## HfZrO4 in Pc, Rh on Hf's site, polar orthorhombic phase, Hf and Zr in alternate (001) planes, charge 0, spin 1/2, about C1 symmetry, nucleus: Rh with 6 O at 1.94 to 2.09 Å, part of the defect and with the most spin
r2SCAN on HSE06 geometries results
remark: transition-metal guests' couplings missed their lab check; the orbital term is left out, and may be large
A_iso(¹⁰³Rh): 43.5 MHz
anisotropic ¹⁰³Rh hyperfine constant b (A∥ = a + 2b): 20.2 MHz

## Ge(100)-p(2×2) (clean, buckled dimers), surface Ge atom (bonded to 3 Ge, and to N of the adsorbate; 0.5 Å below the adsorbate-free surface's top heavy atom) beside intact adsorbed trisilylamine, at a coverage of 0.78/nm²
HSE06 ΔSCF on r2SCAN+rVV10 geometries results
remark: its lab check passed, but had no case like this; a 3p hole stands in for the 3d one; at best metastable, as a reacted form is lower
Ge 3d5/2 BE (vs. E_vac of the adsorbate-free surface, one-point calibration to experiment): 34.34 eV
XPS chemical shift of Ge 3d5/2 from the substrate component: 0.52 eV

## amorphous In-Ga-Zn-O (In:Ga:Zn = 1:2:1), Zn atom (bonded to 4 O at 2.00 to 2.05 Å), no defects, quench #7
r2SCAN with semicore states results
remark: such values missed their lab check; a learned potential made the glass
nuclear quadrupole coupling constant C_Q of ⁶⁷Zn: 10.8 MHz

## S diffusion along the Σ27 (115)[1-10] symmetric tilt grain boundary in fcc Cu
RPBE results
remark: the same calculation in r2SCAN missed its lab check
ΔE_seg (reference: most stable solute site in bulk Cu, negative = segregation favored): -0.27 eV

## WSi2 in I4/mmm, free-standing 3.12 nm thick (001) film, 24 atomic layers, both faces Si-terminated and cut 1.29 Å above the next W layer
PBEsol on rescaled r2SCAN geometries results
electronic density of states at the Fermi energy, N(EF): 0.161 states/(eV atom)

## BN in F-43m, C on B's site, net spin 1 μB at charge 0 and 0 μB at charge -1
HISS results
remark: one charge is never the lowest (negative U); such values missed their lab check
E_rel (q = 0, from the q = -1 geometry): 3.52 eV
S (q = 0, from the q = -1 geometry): 32
effective vibrational energy ħΩ of the charge 0 state along the 0/-1 configuration coordinate: 108 meV
E_rel (q = -1, from the q = 0 geometry): 1.38 eV
S (q = -1, from the q = 0 geometry): 12
effective vibrational energy ħΩ of the charge -1 state along the 0/-1 configuration coordinate: 108 meV

## Ni interstitial in a-Ga₂O₃, net charge +3, mean of per-cell minimum-energy sites
r2SCAN results
remark: this method missed its lab check; a learned potential made the glass
distance from Ni to its nearest neighbor: 1.80 Å

## Si(111)-H surface, reaction GaCH3(g) + H* → GaH(CH3)* (insertion in a surface bond) at a surface Si atom, 1.15 nm² surface cell
transition-state theory on HSE06-D3(BJ)//r2SCAN+rVV10 results
remark: not checked against measurements
log k (base 10, s⁻¹) referenced to the adsorbed state, T = 800 °C: 9.3
log k (base 10, s⁻¹) referenced to the adsorbed state, T = 1000 °C: 9.7

## wurtzite gallium nitride in P6₃mc, nearest-neighbor B_Ga–Nᵢ pair, charge state 0, Cs symmetry
PBEsol at r2SCAN's lattice results
d(N–N) at the defect: 1.358 Å
length of the shortest B–N bond at the defect center: 1.500 Å

## monoclinic hafnium oxide in P2₁/c, nearest-neighbor Si_Hf–Si_Hf pair, charge +1, spin 1/2, about C1 symmetry, nucleus: O with 3 Hf at 2.02 to 2.17 Å, 4.8 Å from the atom with the most spin
PBEsol on HSE06 geometries results
remark: the sign means little, as η is near 1
¹⁷O quadrupole coupling constant: -0.53 MHz

## monoclinic zirconia, nearest-neighbor F_O–Mg_Zr pair, charge 0, spin 1/2, on the O site with 3 Zr at a mean 2.09 Å, about C1 symmetry, nucleus: O with 2 Zr at 2.01 to 2.02 Å and 1 Mg at 2.15 Å, 2.73 Å from the atom with the most spin
HSE06 results
remark: this charge is never the stable one
local p-channel spin population (PAW-sphere projection): 0.027 electrons

## Si₃₂P₄O₇₄ model of phosphosilicate glass with one phosphorus atom per eight silicon atoms, reaction Si-O + H2S → Si-SH + H-O of one molecule with one Si-O bond, breaking one 1.62 Å bond, chosen for its low saddle-point energy, between an attacked Si with 4 O ligands and a leaving O linking 2 Si at an angle of 132°
PBE0-D3(BJ) on r2SCAN+rVV10 geometries results
remark: the same calculation in r2SCAN+rVV10 missed its lab check on reaction energies; the glass is a bond-switching model
energy of the product minus that of the free molecule plus the empty glass: 0.35 eV